Calculated properties

We ran HSE06 on LiSr2IrO6 (space group I4/m) and found that its calculated Eg is 0.50 eV.
We ran HSE06 on SrPb2SbAs (space group #160) and found that its calculated Eg is 0.46 eV.
We ran HSE06 on Ba5Bi3O (barium bismuth oxide) (space group #140) and found that its calculated Eg is 0.44 eV.
We ran HSE06 on Si2O3Cl2 (space group #148) and found that its calculated Eg is 7.22 eV.
When LiBC (space group #194) is calculated with evGW0, the calculated Eg is 1.76 eV.
We ran HSE06 on Be4ZrN4 (space group P4/nbm) and found that its calculated Eg is 2.59 eV.
When orthorhombic LaRhO3 is calculated with DD-r²SCANH with spin-orbit coupling, the calculated Eg is 1.73 eV. When it is measured, the band gap is 1.6 eV.
We ran r²SCAN on Sr2Hf3O8 (space group C2/m) and found that its calculated Eg is 4.85 eV.